Calculated properties

thermal ALD of TiSi2 on Si/Ti-terminated C54-TiSi2(131) (axes a < b < c) from Ti(N(CH3)2)2Cl2, then SiHCl3, then H2 (doses: 10 Pa for 2 s then 100 Pa for 10 s then 100 Pa for 10 s, with 5 s purges) was studied in a mean-field microkinetic model on optB88-vdW//rev-vdW-DF2 (worse than guessing on published processes) (remark: this model missed its lab check; growth from the precursor alone may be false; the model has no sink for the precursor's carbon, so any that stays limits growth; some by-products' volatility is assumed; saturation is unsure, as dense layers rebuild the surface; no growth of TiSi2; that may be false, as this functional puts deposition too far uphill; the amount may depend on the film's assumed reach), where its net growth per cycle (GPC) of Si at 300 °C equals -0.060 atoms/nm² and its net growth per cycle (GPC) of Ti at 300 °C equals -0.030 atoms/nm².